First-principles data

Al (aluminum) (space group Fm-3m, no. 225), decohesion at a (111) layer of scandium atoms substituting for aluminum, Sc coverage 3.63 atoms nm⁻² or 1 per 4 primitive 1×1 cells, no net cell charge, cleavage through a 2.30 Å interlayer gap by DFT-r2SCAN (remark: not checked against measurements) -> relaxed work of separation (both faces together) 1.926 J/m²
Co (cobalt) (space group P63/mmc, no. 194), cleavage along the (0001) plane, split where the atomic layer spacing is 1.98 Å by r²SCAN on rescaled PBEsol geometries (remark: not checked against measurements) -> relaxed work of separation (both faces together, in the 1×1 cell) 4.39 J/m², rigid work of separation (both faces together, unrelaxed) 4.56 J/m², peak traction (in rigid separation, estimated at PBEsol's peak opening) 34.6 GPa